First-principles data

crystal; case; functional; remark; Gibbs energy rise at 25 °C (between the two points that set ωB97M-V's barrier) [kJ/mol]
etch reaction in which H3PO4 in water breaks the Zn-O bond of Zn(OH)(H2O)2-OSn(OH)3 (a cluster mimicking IGZO, ITO or another oxide of In, Ga, Zn or Sn); 3 additional explicit water molecules, 1 M etchant, pathway in which the metal first binds the incoming group; B3LYP-D4/C-PCM; "this method missed its lab check; the metal has fewer neighbors than in many solids, so may react far more easily than its film; the metal may hold too few waters; ωB97M-V's barriers on metals are below measured ones; forms with a further bridge, which can be much lower, were left out"; 15.2
aqueous Ge-O scission with HF as the etching species (GeH(SiH3)2-OH cluster for SiGe); 3 added explicit waters, c(etchant) = 1 mol/L, along the associative path; B3LYP-D4/C-PCM; this method missed its lab check; 60.5